According to LDA, Pd2ScHg (Fm-3m) (on the lattice of Pd2AuHg) (remark: doubtful) has a mean Fermi speed of 5.920 10⁵ m/s.